vdW-DF-cx run on MgSc2Al9 in P4/mmm, Mg_Sc^0 center, simulation box of 48 atoms finished: density of states within about 0.4 eV of the Fermi level = 0.375 states/eV per atom
DFT (PBEsol) run on YbCdGe in P31m, neutral Cd-on-Ge antisite (next to 6 Cd and 3 Yb), 27-atom cell (remark: doubtful) finished: density of states within about 0.4 eV of the Fermi level = 4.705 states/eV per atom
DFT (PBEsol) run on Zr3AlC2 MAX phase in P63/mmc finished: density of states within about 0.4 eV of the Fermi level = 0.308 states/eV per atom
DFT-LDA run on iron disilicide in P4/mmm, Re_Fe center, 1/8 substitution finished: density of states within about 0.4 eV of the Fermi level = 0.349 states/eV per atom
HSE06 hybrid DFT run on Pd9In2Sb in P4/mmm, neutral Pd vacancy (site 4 of 4), 24-atom cell finished: density of states within about 0.4 eV of the Fermi level = 0.339 states/eV per atom
HSE06 hybrid DFT run on Ti8MnWCo2 in C2/m finished: density of states within about 0.4 eV of the Fermi level = 0.802 states/eV per atom
LAK run on YFe2GeP in I4mm finished: density of states within about 0.4 eV of the Fermi level = 0.584 states/eV per atom
r2SCAN+D3(BJ)-ATM run on SrPdAg4 in P-6m2 finished: density of states within about 0.4 eV of the Fermi level = 0.285 states/eV per atom
r2SCAN+rVV10 run on L10 AuCu, Mo_Cu center, 1/16 substitution finished: density of states within about 0.4 eV of the Fermi level = 0.370 states/eV per atom
WC run on Ba2GaAsP in Pmmn finished: density of states within about 0.4 eV of the Fermi level = 0.320 states/eV per atom
DFT (PBEsol) run on Sr2Au2Sb in Immm, Bi_Sb center, 16.7% Bi doping finished: density of states within about 0.4 eV of the Fermi level = 0.490 states/eV per atom
DFT (PBEsol) run on Co7B3 in P63mc, Fe_Co center (site 1 of 3), 1/28 substitution finished: density of states within about 0.4 eV of the Fermi level = 0.989 states/eV per atom, spin polarisation near the Fermi level = -53.20 %, net spin moment of the cell = 28.64 μB, largest spin moment on one atom = 1.808 μB
r2SCAN meta-GGA run on MnAsSe4, neutral Mn vacancy in a sheet, 36-atom cell finished: density of states within about 0.4 eV of the Fermi level = 0.431 states/eV per atom, spin polarisation near the Fermi level = 10.16 %, net spin moment of the cell = 10.99 μB, largest spin moment on one atom = 3.174 μB
AM05 run on Sc4PdNi2Cu in R-3m, neutral Pd vacancy, 32-atom cell finished: density of states within about 0.4 eV of the Fermi level = 0.782 states/eV per atom
DFT (PBEsol) run on AuAg3In8 in Pm-3m finished: density of states within about 0.4 eV of the Fermi level = 0.354 states/eV per atom
r2SCAN+rVV10 run on Ti2Co6B in Fm-3m (remark: doubtful) finished: density of states within about 0.4 eV of the Fermi level = 0.364 states/eV per atom, spin polarisation near the Fermi level = -49.41 %, largest spin moment on one atom = 0.790 μB